Calculated properties

Calculations on Hg2P3Cl (C2/c) (at 600 K) with r2SCAN meta-GGA yield a lattice thermal conductivity along the a axis within a single 100 nm grain of 0.70 W/(m·K), a κ_L along b in a single 100 nm grain of 0.60 W/(m·K) and a lattice thermal conductivity along the c axis within a single 100 nm grain of 0.68 W/(m·K).

With r2SCAN meta-GGA, we obtain for YSbO₄ (#2) a high-frequency dielectric constant of 4.01, an ionic dielectric constant of 9.85, an index of refraction of 2.00, a linear birefringence of 0.052, a sub-bandgap reflectance of 0.112 and an electronic dipole polarizability of 8.97 Å³ per formula unit.

Calculations on MoP₄O₁₂ (#2) with r2SCAN+U and HSE06 yield a low-frequency dielectric constant of 6.8.

Calculations on CB electrons in CuScS₂ (#156) with HSE06+SOC yield a highest power factor normalised by the relaxation time at 300 K of 16 ×10¹⁰ W/(m K² s), a highest power factor normalised by the relaxation time at 600 K of 50 ×10¹⁰ W/(m K² s) and a highest power factor normalised by the relaxation time at 900 K of 86 ×10¹⁰ W/(m K² s).